Computed values

Ti<sub>3</sub>Bi (space group C2), neutral titanium vacancy (8-fold site), 32-atom cell, Ti-rich growth conditions
functional: PBEsol
formation energy: 1.0 eV

ordered NbW<sub>0.5</sub>Mo<sub>0.5</sub>Se<sub>4</sub> (space group P-6m2), neutral antisite tungsten on the selenium sublattice (site 3 of 4), 36-atom supercell, elemental reference states
functional: r2SCAN+D3(BJ)
formation energy: 4.9 eV

CrRh<sub>8</sub> (space group I4/mmm), neutral antisite chromium on the rhodium sublattice (next to 2 Cr and 10 Rh), 27-atom cell, Rh-rich growth conditions
functional: PBEsol
remark: doubtful: the cells may differ in a second way, such as a distortion that only some of them made, so their differences needn't come from the stated change
formation energy: 0.4 eV

CdZn<sub>5</sub>SSe<sub>5</sub> (space group Cm), neutral native zinc interstitial, 36-atom supercell, elemental reference states
functional: r2SCAN+rVV10
remark: doubtful: it includes the strain energy of another functional's geometry
formation energy: 2.4 eV

InGa4AlSb6 (space group Cm), neutral Sb vacancy (site 2 of 4), 36-atom cell, from the pure elements
functional: HSE06
remark: doubtful: it includes the strain energy of another functional's geometry
formation energy: 3.6 eV

Zr<sub>2</sub>Cu<sub>2</sub>Ga<sub>3</sub> (space group P2<sub>1</sub>/m), neutral gallium vacancy (3-fold site), 28-atom supercell, elemental reference states
functional: r2SCAN
formation energy: 2.3 eV

Hf<sub>2</sub>ZrNbN<sub>4</sub> (space group Pmm2), neutral niobium vacancy, 32-atom supercell, elemental reference states
functional: PET-OMAD-S (machine-learned potential)
formation energy: 1.0 eV

SrNi<sub>2</sub>V<sub>2</sub>O<sub>8</sub> (space group R-3), neutral nickel vacancy, 52-atom supercell, elemental reference states
functional: r2SCAN
formation energy: 4.1 eV